First-principles data

compound; symmetry; functional; remark; result
ScTi5In2; Amm2; r2SCAN; -; Curie Weiss temperature 410 K
Chevrel-phase BaMo6S8; -; r2SCAN; -; Curie Weiss temperature 41 K
2H-SrCoO3; -; r2SCAN+U; -; Curie Weiss temperature 172 K
tetragonal Ba6Fe25S27; P-4m2; r2SCAN; -; "Curie Weiss temperature -164 K; exchange stiffness 2.9 pJ/m"
tetragonal Eu4Sb2O; I4/mmm; r2SCAN+U; -; Curie Weiss temperature 55 K
cubic CoIrCuSi; F-43m; r2SCAN; -; Curie Weiss temperature -465 K
monoclinic LaMn3Si2; C2/m; r2SCAN; With all its spins parallel, the crystal lies 130 meV per spin above this order in r2SCAN, which is far more than in the model. So its spins don't follow the model, and none of these values can be relied on; Curie Weiss temperature 114 K
orthorhombic KGdMgTe3; Cmcm; r2SCAN+rVV10; -; Curie Weiss temperature -7.5 K